Calculated properties

formula, symmetry, theory, result, experimental value
monoclinic MgNiP2, P21/c, r2SCAN, V/N 16.7 Å^3/atom, -
orthorhombic GaSeCl, Pnnm, r²SCAN+rVV10, "m*_DOS,e 0.34 mₑ; minimum directional electron effective mass 0.20 mₑ; electron effective mass in the heaviest direction 0.54 mₑ; vertical energy gap from the conduction band edge to the next band up 0.57 eV; hole density-of-states effective mass 4.63 mₑ; minimum eigenvalue of the hole effective-mass tensor 1.30 mₑ", -
cubic ZrRhBi, F-43m, r2SCAN, mass density 10.18 g/cm3; E_hull (compound itself excluded from the hull) -235 meV per atom; cohesive energy of the solid 5.31 eV atom⁻¹, -
rhombohedral sodium bisulfide (NaSH), R3m, HSE06+D3, calculated smallest direct gap 4.63 eV; mass density 1.96 g/cm3; E_hull (compound itself excluded from the hull) -84 meV per atom, NaSH (R-3m): density 1.79 g/cm³ (298 K)
orthorhombic PbP2O7, P212121, r2SCAN, magnetic moment 0.00 Bohr magnetons per atom, -
triclinic KMo3Se9, P1, r²SCAN+rVV10, "current spin polarization (I_maj − I_min)/(I_maj + I_min) 0.0 %; RMS Fermi velocity v_F,rms 6.42 10⁵ m/s; ω_p,min over all directions 0.18 eV; product of bulk resistivity and electron mean free path 101.4 10⁻¹⁶ Ω m²; ρλ figure of merit along the optimum axis 35.6 10⁻¹⁶ Ω m²; plasma frequency along the direction where it is highest 3.06 eV", -
hexagonal LiPdF2, P63/mmc, r2SCAN, heat of formation -2.12 eV atom⁻¹, -
cubic NiHg, Pm-3m, isotropic Eliashberg theory in PBEsol, T_c (isotropic Migdal–Eliashberg) 0.0 K, -